amorphous SiO2 with 4.1 OH per nm², reaction Mo(CO)6 → Mo(CO)5* + CO at a full inhibitor layer of 2,2,6,6-tetramethyl-3,5-heptanedione (enol) (bound by Hthd + OH* → C11H19O2* + H2O; 1.4 per nm²), 1.45 nm² cell, gas at 10 Pa | transition-state theory on optB88-vdW//r2SCAN+rVV10 (remark: not checked against measurements; an unconfirmed saddle; one patch of a glass that a learned potential made; the reference layer relaxed to a lower form; the separated products may be too high; the slab has a lower form; with estimated vibrations) | log10 of the net rate per site in s⁻¹, ignoring competing reactions (150 °C): -13.6 | log10 of the net rate per site in s⁻¹, ignoring competing reactions (250 °C): -11.1 | log10 of the net rate per site in s⁻¹, ignoring competing reactions (350 °C): -9.4
a-HfO2 (6.7 OH/nm²), reaction O-[C3H9Si]* + Hf(NEtMe)4 → O-Hf(NEtMe)3* + [C3H9Si]NEtMe (Hf(NEtMe)4 = tetrakis(ethylmethylamido)hafnium) at a full inhibitor layer of (dimethylamino)trimethylsilane (bound by SiMe3(NMe2) + H* → SiC3H9* + C2H7N; 2.5 per nm²), 1.19 nm² slab cell, gas phase at 10 Pa | transition-state theory on HSE06-D3(BJ)//r2SCAN+rVV10 (remark: not checked against measurements; one patch of a glass that a learned potential made; with estimated vibrations) | log10 of the net rate per site in s⁻¹, ignoring competing reactions (150 °C): -31.4 | log10 of the net rate per site in s⁻¹, ignoring competing reactions (250 °C): -26.2 | log10 of the net rate per site in s⁻¹, ignoring competing reactions (350 °C): -22.6